| Compound | Space group | System | Functional | Result |
|---|---|---|---|---|
| NbZn2 | Fd-3m | on the lattice of ZrZn2 | DFT-PBEsol | mean distance to the nearest neighbour 2.721 Å; mean distance from the Nb site to its 16 nearest neighbours 3.051 Å |
| InAlN2 | R3m, No. 160 | under biaxial strain of +3% in the (0001) plane, other dimensions fixed | DFT-PBEsol | mean distance to the nearest neighbour 1.984 Å; shortest distance from N to its first shell of neighbours 1.883 Å; longest distance from N to its first shell of neighbours 2.204 Å |